DFT results

Cs3RbSn4Bi4 (Cm), -4.5% uniaxial strain along [001]; PET-OMat-S (machine-learned potential); V/N 44.1 Å^3/atom
Pd₂Cu₃In₃ (P6̄2m); MACE-MPA-0 (machine-learned potential) (remark: doubtful: it relaxed to a cell whose proportions differ from the given one's by over 8%); G_VRH 16.58 GPa; VRH Young's modulus 46.79 GPa; C11 107.7 GPa; C12 89.02 GPa; C13 80.62 GPa; C33 87.43 GPa